Calculated properties

DFT (PBE) run on Ru₂PtNiGe₄ (Pm), +1.6% biaxial strain parallel to (001) finished: longest Ge–X distance (X = first-shell neighbor) = 2.945 Å, relative change in the (001) interplanar spacing = -1.544 %
SCAN run on MoReTe4 (P-6m2) (remark: doubtful: it includes the strain energy of another functional's geometry) finished: E_form = -0.03 eV per atom